Computed values

| Compound | Space group | System | Theory | Mean density of states in a window of roughly ±0.4 eV centred on EF [states/eV per atom] |
|---|---|---|---|---|
| δ3-MoN | - | (0001) biaxial strain, ε∥ = +2.25%, ε⊥ = 0 | PBE | 0.385 |
| CoNi2B3 | C2/m | at 6 GPa | PBEsol | 0.362 |
| Hf5NbN6 | P-3m1 | - | WC | 0.318 |
| MoWO5 | Pmc2_1 | - | r²SCAN | 0.337 |